| Crystal | Symmetry | System | Theory | Result |
|---|---|---|---|---|
| Sc2Ti2Ni7Pd5 | I-42m, tetragonal | -3% (001) biaxial strain | DFT (r2SCAN) | (001) out-of-plane strain 3.369 % |
| IrRh6In | P4/mmm, tetragonal | ε_[001] = +3%, uniaxial | PET-OMAD-S (machine-learned potential) | strain energy 9.735 meV atom⁻¹; uniaxial stress (tension positive) 7.326 GPa |